Calculated properties

With r2SCAN+rVV10, we obtain for CrP4 (C2/c) a formation energy of -0.33 eV per atom.

Calculations on RaAuH3 (P4/mbm) with r²SCAN yield a density of 9.20 g/cm³, an energy above competing phases of 48 meV/atom, a cohesive energy of 2.72 eV/atom and a states at Fermi level of 0.12 per eV per atom.

With PBEsol+DMFT at 600 K, we obtain for orthorhombic CuGeO3 (Pmma) (double counting: following, kelvin: 600) a magnetic ions' share of the states at the poorer edge of the gap by DMFT, taken as 0 if there is no gap or a wide band sets it of 0.0 %.

With r2SCAN+U, we obtain for Cs4Co2Al2O9 (P-3, #147) a formation energy of -1.95 eV per atom.